First-principles data

| Crystal | Symmetry | Case | Method | Remark | Result |
|---|---|---|---|---|---|
| SnSiGe2 | P-4m2 | Sb substituting for Sn (site 1 of 2), 25% Sb | DFT-r2SCAN | doubtful | length of lattice vector c 23.39 Å |
| ordered Hf<sub>0.25</sub>Zr<sub>0.75</sub>Bi | Pmmn | Sn at the Bi position (Sn<sub>Bi</sub>) (site 1 of 3), 1 of 16 replaced | DFT-PBEsol | - | density of states within about 0.4 eV of the Fermi energy 0.600 states/eV per atom |
| Mg3FeO4 | Pm-3m | - | RPA@r²SCAN | - | ΔH<sub>mix</sub> relative to FeO (Fm-3m) and MgO (Fm-3m) 46.87 meV atom⁻¹ |
| TaMoS<sub>3</sub>Te | Pm | - | DFT-r2SCAN | - | density of states within about 0.4 eV of the Fermi energy 0.322 states/eV per atom |
| WCr | P4/nmm | (001) slab, 12.0 Å thick layer | MS-PBEl | - | density of states within about 0.2 eV of the Fermi energy 1.001 states/eV per atom |
| Zr<sub>2</sub>N<sub>2</sub>O | I4/mmm | - | DFT-HSE06 | doubtful | average electron effective mass 0.35 mₑ |
| TiPt<sub>3</sub>SSe<sub>7</sub> | Cm | In at the Pt position (In<sub>Pt</sub>) (site 3 of 3), 1 of 6 replaced | rVV10 | doubtful: it relaxed to a cell whose proportions differ from the given one's by over 8% | density of states within about 0.4 eV of the Fermi energy 0.259 states/eV per atom |
| Ta<sub>5</sub>VMo<sub>4</sub> | P4/mmm | - | DFT-r2SCAN | - | unit cell dimension a 3.209 Å; length of lattice vector c 15.98 Å; D<sub>calc</sub> 13.51 g/cm³; average nearest-neighbor distance 2.770 Å; minimum atomic pair distance r<sub>min</sub> 2.761 Å |
| BaSr<sub>2</sub>Mn<sub>2</sub>Si<sub>4</sub>O<sub>14</sub> | C2 | neutral vacant Mn site (Va<sub>Mn</sub>) (4-fold site), simulation box of 46 atoms | DFT-PBEsol | - | net spin magnetization integrated over the cell 9 μ_B; largest local spin magnetic moment μ<sub>spin</sub> 3.126 μ_B |
| Hf<sub>2</sub>ZrRh | P4/mmm | neutral native Zr interstitial (Zr<sub>i</sub>), simulation box of 32 atoms | BEEF-vdW | - | density of states within about 0.4 eV of the Fermi energy 0.964 states/eV per atom |
| NaLiSeO<sub>4</sub> | I-4 | - | PBEsol0 | - | calculated widest band gap in the vicinity of the Fermi level 6.867 eV; calculated occupied-unoccupied gap 6.867 eV |
| Ni<sub>4</sub>MnFe<sub>3</sub> | I4/mmm | - | PET-OMat-S (machine-learned potential) | - | formation energy per atom -0.04 eV/atom |